First-principles data

| Crystal | Space group | Case | Theory | Remark | Result |
|---|---|---|---|---|---|
| a bilayer of GaSe-type GaInS2 (S-Ga-In-S from the bottom) on HfSe2 in AbC BccB stacking | - | sites lettered from the bottom, anions in capitals, strained to a common lattice | r2SCAN+rVV10 | not checked against measurements | energy relative to AbC AbbA stacking 13.94 meV per unit cell; perpendicular distance between facing atomic planes of neighbouring layers 3.222 Å; electrostatic potential difference (vacuum above minus vacuum below) -398.8 mV; interlayer shear mode of rigid layers 11.6 cm-1; wavenumber of the rigid-layer breathing mode 27.1 cm-1; transferred electron density Δn (bottom layer → top layer) 0.47 ×10¹² cm⁻² |
| rutile SnO2 | P42/mnm | Fe on Sn's site, net spin 4 μB at charge 0 and 5 μB at charge -1 | HISS | such values missed their lab check | emission linewidth at 0 K for electron capture by the 0 charge state 0.64 eV |
| tetragonal SrTiO3 | I4/mcm | Ru on Ti's site, charge 0, spin 1, about C1 symmetry, nucleus: Ti with 6 O at 1.87 to 2.04 Å, 3.92 Å from the atom with the most spin | PBEsol on HSE06 geometries | some of the distortion may be the host's own | N↑ − N↓ in the atom's Voronoi cell 0.018 electrons |
| NiCl2 + AlI3 → NiClI + AlClI2 (gas-phase ligand exchange) | - | - | CCSD(T)//ωB97X-D3(BJ) | not checked against measurements | molar reaction enthalpy Δ_rH at T = 298 K -26.7 kJ mol⁻¹ |
| beta-trisilicon tetranitride | - | Mg_Si–O_i pair, charge -1, spin 1/2, about Cs symmetry, nucleus: N with 2 Si at 1.64 to 1.65 Å and 1 Mg at 1.91 Å, 3.89 Å from the atom with the most spin | DFT-HSE06 | - | l = 1 component of the spin population in the atom's PAW sphere 0.008 electrons |
| the reaction Zr(CH3)2* → Zr(CH3)* + CH3* on Al-terminated D023-ZrAl3(110) | - | - | r2SCAN+rVV10//rev-vdW-DF2 | this method puts whole depositions too far uphill | ΔE_rxn (species adsorbed separately) 0.59 eV |
| cation-codoped polar orthorhombic HfO2 containing Al (3.12% of cation sites) and P (3.12% of cation sites) | - | mechanically free, single SQS configuration Hf30AlPO64, uniform polarization flip, spacer layers turn polar and polar layers turn into spacers | DFT-r2SCAN | the same calculation in r2SCAN+rVV10 missed its lab check; a more distorted form of the stress-free polar phase is lower; another path to the same state is lower; real films switch at far lower fields | intrinsic switching field from the maximum slope of the energy path, forward 13.8 MV/cm; intrinsic E_c from the steepest slope of the path (backward) 19.2 MV/cm |
| fluorinated wurtzite ZnO(10-10), with 11.9 F per nm² | - | F atom (bonded to 2 Zn of the surface) of reacted ClF3 (split into ClF2 (on O and Zn) and F (on Zn)), coverage 0.75 per nm² | r2SCAN ΔSCF on r2SCAN+rVV10 geometries | not checked against measurements; the surface is metastable, as it has a lower form; other products may be lower | core-level F 1s binding-energy shift relative to F bonded to Cl in gaseous ClF3, a mean over 3 such atoms -1.88 eV; initial-state part of the F 1s BE shift, referenced to F bonded to Cl in gaseous ClF3, mean over 3 such atoms -0.13 eV; final-state (screening) contribution to the F 1s binding-energy shift relative to F bonded to Cl in gaseous ClF3, averaged over 3 such atoms -1.75 eV |
| tetragonal germanium oxide | - | Ru_Ge defect, charge 0, spin 1, about D2h symmetry, nucleus: Ru with 6 O at 1.95 Å, part of the defect and with the most spin | r2SCAN on HSE06 geometries | transition-metal guests' couplings missed their lab check; the orbital term is left out, and may be large | ¹⁰¹Ru Fermi-contact hyperfine parameter 79.5 MHz; ¹⁰¹Ru anisotropic hyperfine constant b (A∥ = a + 2b) -17.1 MHz |
| aqueous cleavage of the Si-H bond of SiH3-H by HF with H3O⁺ | - | microsolvated by 3 additional H2O, c(preassociated etchant) = 1 mol/L, direct path without an adduct | PBE0-D3(BJ)/SMD//B3LYP-D4 | this method missed its lab check; the change with temperature is unreliable | log10 of the reaction rate per bond in 1/s from the Eyring equation at 80 °C with the preassociated etchant complex at 1 M -1.9 |
| single Pd atom adsorbed on Ti(0001) | - | - | transition-state theory on r2SCAN+rVV10 with PBEsol's prefactor | this method missed its lab check on barriers | hopping rate per path in the easiest direction at 25 °C 7.3e+09 s⁻¹; hopping rate per path in the easiest direction at 100 °C 2.4e+10 s⁻¹; hopping rate per path in the easiest direction at 250 °C 9e+10 s⁻¹ |
| monoclinic hafnium dioxide | - | La_Hf–Cu_i pair, N↑ − N↓ equivalent to 0 μB at q = +2 and 1 μB at q = +1, higher-lying local minimum at q = +1 | DFT-r2SCAN | such energies were too low in their lab check | vertical PL energy, conduction band electron captured by the defect at q = +2 2.98 eV |